gaseous HfH2Cl2⁺, doublet, rearranged, cation of: dichlorodihydridohafnium / ωB97X-D3(BJ) / smallest Hf–H separation: 2.337 Å / smallest Hf–Cl separation: 2.250 Å
gaseous [HfH4]2 / PBE0-D3(BJ) / r_min(Hf–H), centre to ligand: 1.841 Å / r_max(Hf–H), central atom to ligand: 2.065 Å / IAO charge on the central Hf: 1.11 e / Bader charge of the central Hf atom: 2.21 e / separation of the two central atoms: 3.030 Å